Calculated properties

At the PBEsol level, the tantalum molybdenum silicide TaMo2Si6 (C222, no. 21) shows a density of states within about 0.4 eV of the Fermi energy of 0.271 states/eV per atom.

At the r²SCAN level, Ca substituting for Mg in MgTiZn intermetallic (P4/nmm, no. 129) (1 in 8) shows a substitution energy E_sub of 0.29 eV.

According to vdW-DF, vanadium substituting for Sn in zinc tin selenide Zn2SnSe4 (I-4, no. 82) (1 in 5) has a net spin magnetic moment per cell of 1 μB and a maximum site-projected spin moment of 1.074 μB.

At the r²SCAN level, a neutral missing Si atom in a sheet of AsHf2SiTe2 (54-atom cell) (remark: doubtful) shows a density of states within about 0.4 eV of the Fermi energy of 0.218 states/eV per atom.

At the HSE06 level, the (100) surface of Sr5SSe4 (I4/mmm) (4.4 Å film) shows a calculated smallest valence-to-conduction band gap at the same k-point of 3.193 eV.

At the LDA level, Hf substituting for Zr in zirconium titanium silver nitride ZrTi2AgN (P4/mmm, no. 123) (12.5% Hf) shows a density of states within about 0.4 eV of the Fermi energy of 0.828 states/eV per atom.

According to r2SCAN+rVV10, Na substituting for Nb in NbRh intermetallic (P4/mmm, no. 123) (1 in 16) has a density of states within about 0.4 eV of the Fermi energy of 0.826 states/eV per atom.

At the HSE06 level, the (010) face of Ru5Rh intermetallic (Cm, no. 8) (4.0 Å film) shows a density of states within about 0.2 eV of the Fermi energy of 0.844 states/eV per atom.

At the HSE06 level, the (11-20) face of barium zirconium palladium antimonide BaZrPd2Sb2 (P-3m1, no. 164) (9.1 Å film) shows a calculated smallest valence-to-conduction band gap at the same k-point of 0.320 eV.

According to r²SCAN, the titanium platinum telluride Ti6PtTe2 (P-62m, no. 189) has a density of states within about 0.4 eV of the Fermi energy of 0.746 states/eV per atom.

At the WC level, AlCdCuHgSe4 (I-4, no. 82) (remark: doubtful: it includes the strain energy of another functional's geometry) shows an alloy formation enthalpy from the I-4 parent compounds CuHg2AlSe4 and CuCd2AlSe4 of 0.393 meV atom⁻¹.

According to MACE-MPA-0 (machine-learned potential), Sc2Hf2Pd9Pt3 (I4/mmm) has a polycrystalline transverse sound velocity of 2.588 km s⁻¹ and a Debye temperature derived from elastic moduli of 339.7 K.